DFT results

| Formula | Case | Theory | Remark | Result |
|---|---|---|---|---|
| regular Hf-O bond near the interface of orthorhombic Hf0.5Zr0.5O2(100) on amorphous SiO2 | 0.2 Å into the orthorhombic Hf0.5Zr0.5O2 from interface 1, total charge 0, reaction: among the atoms of Hf-O + H2O, a step that breaks Hf-O, O-Si and O-H and forms O-H | HSE06 | one path at one site in one model; a more direct path may be much lower; not checked against measurements | energy of the transition state with respect to the neutral site plus free H2O 0.13 eV |
| a regular Zr-O bond near the interface of amorphous ZrO2 on amorphous SiO2 | 2.1 Å into the amorphous ZrO2 from interface 1, total charge 0, reaction: Zr-O + H2O → Zr-OH + H-O | RPBE | one path at one site in one model; the bonds that change differ from those named; an end point may not be fully relaxed; may include a change elsewhere in the stack; more than one step, with one saddle converged; not checked against measurements | energy of the transition state with respect to the neutral site plus free H2O 1.76 eV |
| regular Zn–O bond near the interface between amorphous InGaZn4O7 and amorphous Al2O3 on top of it | 0.1 Å into the amorphous InGaZn4O7 from interface 2, total charge 0, reaction: Zn-O + H2O → Zn-OH + H-O | r²SCAN+rVV10 | one path at one site in one model; the bonds that change differ from those named; an end point may not be fully relaxed; more than one step, with one saddle converged; not checked against measurements | energy of the transition state with respect to the neutral site plus free H2O 1.17 eV |
| O vacancy close to the Si(001)/Si4O5N2 interface | 4.7 Å into the amorphous Si4O5N2 from interface 1, total charge 0, reaction: among the atoms of Si-Si + H2O, a step that breaks O-H and forms Si-H | r²SCAN | one path at one site in one model; a more direct path may be much lower; may include a change elsewhere in the stack; not checked against measurements | energy of the transition state with respect to the neutral site plus free H2O 0.13 eV |
| regular Ga–O bond near the interface between amorphous InGa3Zn2O8 and amorphous Al2O3 on top of it | 0.9 Å into the amorphous InGa3Zn2O8 from interface 2, total charge 0, reaction: Ga-O + H2O → Ga-OH + H-O | RPBE | one path at one site in one model; not checked against measurements | energy of the transition state with respect to the neutral site plus free H2O 1.82 eV; final-state energy relative to the isolated neutral site and gas-phase H2O 1.10 eV |